Calculations on O<sub>4</sub>V<sub>2</sub>Zn in I4<sub>1</sub>/a with r2SCAN+U yield a VB1–VB2 splitting in the spin channel of the VBM of 0.00 eV.